Simulation summary

hexagonal VS in P$\bar{6}$m2, in the TiS lattice | r2SCAN | resistivity times mean free path, ρλ (in the basal plane): 12.42 10⁻¹⁶ Ω m² | resistivity times mean free path, ρλ (along c): 7.152 10⁻¹⁶ Ω m²
CaPdTe in P-6m2, on the lattice of SrPdTe | PBEsol | resistivity times mean free path, ρλ (in the basal plane): 51.19 10⁻¹⁶ Ω m² | resistivity times mean free path, ρλ (along c): 40.63 10⁻¹⁶ Ω m²
TiTaNiAu in P4mm | r2SCAN | resistivity times mean free path, ρλ (in the basal plane): 10.84 10⁻¹⁶ Ω m² | resistivity times mean free path, ρλ (along c): 22.14 10⁻¹⁶ Ω m²
rhombohedral V$_{2}$RhC in R3m | r2SCAN | resistivity times mean free path, ρλ (in the basal plane): 8.881 10⁻¹⁶ Ω m² | resistivity times mean free path, ρλ (along c): 24.98 10⁻¹⁶ Ω m²
AlZr in P4/nmm | r2SCAN | resistivity times mean free path, ρλ (in the basal plane): 7.606 10⁻¹⁶ Ω m² | resistivity times mean free path, ρλ (along c): 21.79 10⁻¹⁶ Ω m²
RuPt in P-3m1 | PBEsol | resistivity times mean free path, ρλ (in the basal plane): 4.243 10⁻¹⁶ Ω m² | resistivity times mean free path, ρλ (along c): 7.754 10⁻¹⁶ Ω m²
tetragonal HfScCu in I4mm, in the HfTiCu lattice | PBEsol | resistivity times mean free path, ρλ (in the basal plane): 8.538 10⁻¹⁶ Ω m² | resistivity times mean free path, ρλ (along c): 20.28 10⁻¹⁶ Ω m²
hexagonal HfLi$_{2}$ in P6/mmm | r2SCAN | resistivity times mean free path, ρλ (in the basal plane): 16.98 10⁻¹⁶ Ω m² | resistivity times mean free path, ρλ (along c): 10.85 10⁻¹⁶ Ω m²
tetragonal MgRhCu$_{2}$ in I$\bar{4}$m2, in the MgAgCu$_{2}$ lattice | PBEsol | resistivity times mean free path, ρλ (in the basal plane): 10.31 10⁻¹⁶ Ω m² | resistivity times mean free path, ρλ (along c): 9.999 10⁻¹⁶ Ω m²
tetragonal ScAlGa in I4/mmm | PBEsol | resistivity times mean free path, ρλ (in the basal plane): 13.61 10⁻¹⁶ Ω m² | resistivity times mean free path, ρλ (along c): 15.34 10⁻¹⁶ Ω m² | Poisson's ratio (Hill average): 0.270 | longitudinal speed of sound in a polycrystal: 5.880 km/s | transverse speed of sound in a polycrystal: 3.301 km/s | elastic Debye temperature: 418.1 K
rhombohedral Zr$_{2}$CO in R$\bar{3}$m, uniaxially strained by +1% along [0001] | r2SCAN | resistivity times mean free path, ρλ (in the basal plane): 9.632 10⁻¹⁶ Ω m² | resistivity times mean free path, ρλ (along c): 29.23 10⁻¹⁶ Ω m² | energy relative to the unstrained cell: 1.010 meV/atom | uniaxial stress, positive in tension: 2.577 GPa
tetragonal CuO in P4$_{2}$/mmc, uniaxially strained by -2.4% along [001] | r2SCAN | resistivity times mean free path, ρλ (in the basal plane): 15.92 10⁻¹⁶ Ω m² | resistivity times mean free path, ρλ (along c): 8.098 10⁻¹⁶ Ω m² | energy relative to the unstrained cell: 5.144 meV/atom | uniaxial stress, positive in tension: -6.361 GPa